crystal & symmetry & system & method & remark & result \\
\hline
Pt4In & No. 74 & - & r2SCAN+D3(BJ)-ATM+SOC & - & D(E) averaged from about 0.2 eV below to about 0.2 eV above EF 0.615 states/eV per atom \\
Mg3HfAu4(110) surface & No. 123 & 9.1 Å thick & hybrid DFT (HSE06) & doubtful & D(E) averaged from about 0.2 eV below to about 0.2 eV above EF 0.445 states/eV per atom \\
UOSe(100) surface & No. 129 & 3.8 Å thick & DFT (r2SCAN) & doubtful & D(E) averaged from about 0.2 eV below to about 0.2 eV above EF 0.336 states/eV per atom; spin polarization near EF 100 % \\
MnFeAl2 & - & slab model of the (110) surface, ≈8-Å-thick layer & DFT (r2SCAN) & doubtful & D(E) averaged from about 0.2 eV below to about 0.2 eV above EF 0.522 states/eV per atom; spin polarization near EF -27.95 %; maximum atom-resolved spin moment 3.440 μ_B \\
Ni3C & No. 182 & - & GAM & - & D(E) averaged from about 0.2 eV below to about 0.2 eV above EF 0.609 states/eV per atom \\
Ti3Ta & No. 44 & - & DFT (r2SCAN) & - & D(E) averaged from about 0.2 eV below to about 0.2 eV above EF 1.134 states/eV per atom; average vF 2.941 10⁵ m/s \\
Ca2W2N5(001) surface & No. 12 & 17.1 Å thick & DFT (PBEsol) & - & D(E) averaged from about 0.2 eV below to about 0.2 eV above EF 0.290 states/eV per atom \\
Ca3Pt2Au & No. 65 & - & v2-sregTM & - & D(E) averaged from about 0.2 eV below to about 0.2 eV above EF 0.295 states/eV per atom \\
Hf5In3 & - & slab model of the (110) surface, approximately 11 Å thick, {100} in cubic notation, with gallium replacing the outermost indium & hybrid DFT (HSE06) & - & D(E) averaged from about 0.2 eV below to about 0.2 eV above EF 0.730 states/eV per atom \\
Sc3NiAl5 & P-62m & (10-10) surface, 5.8 Å film & SG4 & - & D(E) averaged from about 0.2 eV below to about 0.2 eV above EF 1.043 states/eV per atom \\
1T-PdSe2 & P-3m1 & sheet, 2 layers & BEEF-vdW & - & D(E) averaged from about 0.2 eV below to about 0.2 eV above EF 0.436 states/eV per atom \\
Ca2MnN3(001) surface & No. 2 & 11.5 Å thick & DFT (PBEsol) & - & D(E) averaged from about 0.2 eV below to about 0.2 eV above EF 0.372 states/eV per atom; spin polarization near EF 30.81 %; maximum atom-resolved spin moment 0.721 μ_B \\
Sc2SbS & No. 160 & - & DFT-LDA & - & D(E) averaged from about 0.2 eV below to about 0.2 eV above EF 0.656 states/eV per atom; average vF 3.202 10⁵ m/s \\
Hf2ZrTaS8 & C2/m & sheet, 2 layers & HISS+SOC & - & D(E) averaged from about 0.2 eV below to about 0.2 eV above EF 0.347 states/eV per atom \\
NbPt & - & (100) film, about 9 Å thick, with Ta for the outermost Nb & SCAN+rVV10 & - & D(E) averaged from about 0.2 eV below to about 0.2 eV above EF 0.932 states/eV per atom \\
IrGeSe & - & slab model of the (001) surface, about 14 Å thick, orientation given in the ordered crystal's axes, with sulfur in place of the outermost selenium & DFT (r2SCAN) & - & D(E) averaged from about 0.2 eV below to about 0.2 eV above EF 0.232 states/eV per atom \\
NaZrS2(11-20) surface & No. 166 & 5.4 Å thick & hybrid DFT (HSE06) & - & D(E) averaged from about 0.2 eV below to about 0.2 eV above EF 0.121 states/eV per atom \\
Zr2Co2Sn(110) surface & No. 65 & 7.4 Å thick & hybrid DFT (HSE06) & - & D(E) averaged from about 0.2 eV below to about 0.2 eV above EF 0.455 states/eV per atom \\
Mg2La3In4(001) surface & No. 12 & 17.2 Å thick & r2SCAN+SOC & - & D(E) averaged from about 0.2 eV below to about 0.2 eV above EF 0.607 states/eV per atom \\
Ti2Ru & I4/mmm & (100) surface, 7.6 Å film & hybrid DFT (HSE06) & - & D(E) averaged from about 0.2 eV below to about 0.2 eV above EF 0.458 states/eV per atom \\
RuIrO4(110) surface & No. 109 & 8.9 Å thick & optB86b-vdW & - & D(E) averaged from about 0.2 eV below to about 0.2 eV above EF 0.781 states/eV per atom \\
MgHfSb & No. 129 & - & DFT-LDA & - & D(E) averaged from about 0.2 eV below to about 0.2 eV above EF 0.280 states/eV per atom \\
BaZnIn3 & No. 107 & - & r2SCAN+rVV10 & - & D(E) averaged from about 0.2 eV below to about 0.2 eV above EF 0.330 states/eV per atom \\
Zr6NbRh5(001) surface & No. 71 & 20.6 Å thick & hybrid DFT (HSE06) & - & D(E) averaged from about 0.2 eV below to about 0.2 eV above EF 0.512 states/eV per atom \\